Within r²SCAN0, grossite (calcium dialuminate) is found to have a calculated least direct gap of 7.02 eV.

Within r²SCANh, C15 LuFe2 (space group Fd-3m) is found to have a net moment of 1.34 μB per atom. Measurements on LuFe2 (Fd-3m) find a saturation moment per atom of 0.99 μB (C15).